First-principles data

## MgAu6Sn intermetallic (P4/mmm), 119Sn Mössbauer spectrum
r²SCAN results
tin isomer shift referenced to SnO2 or CaSnO3: 2.23 mm/s
electric quadrupole splitting at the tin nucleus: -0.30 mm/s
tin electric field gradient (Vzz): 3.65 ×10²¹ V/m²
η of the EFG at Sn: 0.00